Task: estimate the PBE0-D3(BJ) on r2SCAN+rVV10 geometries result for one N2 molecule in Nb2O5 (amorphous) (at one cell's bottleneck, in a ring of 7 Nb and 7 O atoms, centred 2 Å from the nearest atom of the undisturbed glass, closest contact N to O 2.38 Å) (remark: not checked against measurements; a learned potential made the glass; bonds of the glass change; a lower path may be missing; the energy may include a settling of the glass).
Answer: diffusion activation energy ED (maximum along the most favourable pathway through the glass, measured from the most stable site) 3.01 eV